DFT results

Compound	Symmetry	Functional	r2SCAN band gap without spin-orbit coupling [eV]
ZnIn2Te2S2	C2	DFT (r2SCAN)	1.12
K2 O1 S2 Ti1	C2/c, No. 15	DFT (r2SCAN)	1.81
Br1 I2 Nb1 O1	C2, No. 5	DFT (r2SCAN)	1.30
CsAu(SO4)2	P21/c	DFT (r2SCAN)	2.19
Be1 Se2 Zn1	Pna2$_{1}$, No. 33	DFT (r2SCAN)	3.17
Ca1 F6 Sr1 Zn1	P$\bar{3}$1c, No. 163	DFT (r2SCAN)	6.09
Ag1 Ba1 La1 Te3	P2$_{1}$/m, No. 11	DFT (r2SCAN)	1.06
Ag3In2(AsO4)3	C2/c	DFT (r2SCAN)	0.67